Calculated properties

When the reaction SiH3OC(CH3)(CHC(CH3)(O))* → acac* + SiH3* on Mo(110) (acac: acetylacetonate) is calculated with RPBE//rev-vdW-DF2 (remark: it probably has a faster way to split), the transition-state energy relative to the gas-phase reactant is -2.04 eV.

We ran r2SCAN+rVV10//rev-vdW-DF2 on CH₃CH₂OH* → CH₃CH₂O* + H* on ethylbenzene-precovered Ru(0001) (1.3 molecules/nm²) (1.59 nm² cell, PhEt: ethylbenzene) (remark: the same calculation in rev-vdW-DF2 missed its lab check on clean surfaces' barriers; any barrier to entering the layer is left out) and found that its transition-state energy relative to the gas-phase reactant is -0.14 eV.

We ran RPBE//rev-vdW-DF2 on the dissociation of adsorbed Rh(CH₂CHCH₂)₃ into adsorbed Rh(CH₂CHCH₂)₂(CH₂CHCH) and H on NH-precovered Rh(111) (5.7 NH per nm²) (1.57 nm² cell) (remark: the barrier may be too low, as DFT didn't follow the whole path; any barrier to entering the layer is left out; DFT didn't follow the whole path) and found that its transition-state energy relative to the gas-phase reactant is 2.38 eV.